Simulation summary

PBEsol run on PtSeTe(010) surface in #12, 9.9 Å film finished: surface energy = 0.92 J/m²
HSE06 run on Ti₂MoAl, (110) film, about 14 Å thick, with W for the outermost Ti finished: work function = 5.11 eV
r2SCAN run on Ba₃Ca(112̄0) surface in #187, 8.4 Å film (remark: doubtful: a label or description may not fit the structure that was computed) finished: density of states within about 0.2 eV of the Fermi level = 1.519 states/eV per atom
HSE06 run on ZrPdAs in #194, Ag at the Pd position, 1 in 12 (remark: doubtful: it includes the strain energy of another functional's geometry) finished: substitution energy = 2.04 eV
HSE06 run on Cs2Mg2Zn6AsP5 in Fmm2 (remark: doubtful: it includes the strain energy of another functional's geometry) finished: energy of mixing from CsMgZn3As3 and CsMgZn3P3 in the Pmm2 structure = 5.003 meV/atom
PET-OMAD-S (machine-learned potential) run on Mg₅In₂Ga in #139 finished: bulk modulus = 42 GPa
OFR2 run on LuCo3B2 in P6/mmm, Y substituting for Lu, 1 in 6 (remark: doubtful: it includes the strain energy of another functional's geometry) finished: substitution energy = 0.23 eV
r2SCAN run on Zr₃SSe₄Te in #156 finished: density of states within about 0.4 eV of the Fermi level = 0.154 states/eV per atom
PBEsol run on ZnHg₇Se₄Te₄ in #156 finished: formation energy = -0.18 eV per atom
HSE06 run on Hf₂MnB₂(101) surface in #127, 8.7 Å film (remark: doubtful: it includes the strain energy of another functional's geometry) finished: surface energy = 2.70 J/m²
PBEsol run on MnCo₄ in #87 (remark: doubtful) finished: density of states within about 0.2 eV of the Fermi level = 1.347 states/eV per atom, spin polarisation near the Fermi level = -28.64 %, shear modulus (Hill average) = 140.1 GPa, Young's modulus (Hill average) = 341.6 GPa, elastic constant C11 = 356.9 GPa, elastic constant C12 = 103.2 GPa
HISS run on Ba₃Ga₂Si₄ in #12, Cu at the Ga position, 1 in 6 finished: density of states within about 0.4 eV of the Fermi level = 0.328 states/eV per atom
HSE06 run on Hf₃Zr₄TaN₈ in #166, Na at the Zr position (site 1 of 2), 1 in 8 finished: density of states within about 0.4 eV of the Fermi level = 0.238 states/eV per atom
r2SCAN-L run on LaRuRhAs₂ in #119, neutral La vacancy defect, 25-atom cell finished: density of states within about 0.4 eV of the Fermi level = 0.527 states/eV per atom
HSE06 run on TiCo₂Ni₃Al₄ in #99, Zn at the Al position (site 3 of 4), 1 in 16 finished: density of states within about 0.4 eV of the Fermi level = 0.393 states/eV per atom
r2SCAN run on Sc₄Ge₂O in #139 finished: lattice constant a = 4.148 Å, lattice constant c = 14.72 Å